First-principles data

Calculations on zinc diarsenide (100) on top of Sr3P4 (010) with r2SCAN+rVV10 with HSE06 band edges yield a VBM of ZnAs2 relative to Sr3P4 of 0.265 eV and a CBM of ZnAs2 relative to Sr3P4 of -0.356 eV.
Calculations on Ca2PI (10-14) on top of cubic cadmium sulfide (110) with r2SCAN+rVV10 with HSE06 band edges yield a VBM of Ca2PI relative to CdS of 0.678 eV and a CBM of Ca2PI relative to CdS of 0.893 eV.
Calculations on P4mm PbTiO3(210) on Pm-3m BaSnO3(110), fit 2 with r2SCAN+rVV10 with HSE06 band edges yield a VBM of PbTiO3 relative to BaSnO3 of 1.35 eV and a CBM of PbTiO3 relative to BaSnO3 of 1.62 eV.
With r2SCAN+rVV10 with HSE06 band edges, we obtain for potassium aurate (010) on top of gallium arsenide (110) a VBM of KAuO2 relative to GaAs of 0.337 eV and a CBM of KAuO2 relative to GaAs of 1.93 eV.
Calculations on Cu2HgSiTe4 (001) on top of gold(I) bromide (001) with r2SCAN+rVV10 with HSE06 band edges yield a VBM of Cu2HgSiTe4 relative to AuBr of 1.42 eV and a CBM of Cu2HgSiTe4 relative to AuBr of -0.388 eV.
With r2SCAN+rVV10 with HSE06 band edges, we obtain for R-3m Ba3As2O8(0001) on I-42d AgInS2(103), fit 2 a VBM of Ba3As2O8 relative to AgInS2 of -1.82 eV and a CBM of Ba3As2O8 relative to AgInS2 of 2.99 eV.
Calculations on MgAl2C2 (0001) on top of germanium (111) with r2SCAN+rVV10 with HSE06 band edges yield a VBM of MgAl2C2 relative to Ge of -1.16 eV and a CBM of MgAl2C2 relative to Ge of 0.698 eV.
With r2SCAN+rVV10 with HSE06 band edges, we obtain for calcium orthostannate (010) on top of K2HgO2 (001) a VBM of Ca2SnO4 relative to K2HgO2 of -0.991 eV and a CBM of Ca2SnO4 relative to K2HgO2 of 0.197 eV.